a-SiO₂ terminated by OH at an areal density of 4.1 nm⁻², band of the Si-O stretch of O bonded to Hf and Si (one mode per cell) at the reacting site before the step O-H* + (O)2Hf(NEtMe)2* → (O)3Hf(NEtMe)* + HNEtMe (earlier: Hf(NEtMe)4 binds at O-H and loses NEtMe as HNEtMe, then the grafted group loses NEtMe as HNEtMe to another O-H), in-plane cell area of 1.5 nm² by r2SCAN+rVV10 (remark: one small patch, and a learned potential made the glass) -> mean bond distance of the stretching bonds 1.611 Å, Cartesian spring constant between the bonded atoms along the internuclear axis 26.2 eV/Å², contribution of the assigned motion to the band 75 %